{"formula": "monoclinic SrBi2O4", "sg": "C2/m, No. 12", "case": "at a pressure of 2 GPa", "xc": "PET-OMAD-S+D3(BJ) (machine-learned potential)", "volume [Å3/atom]": 15.9}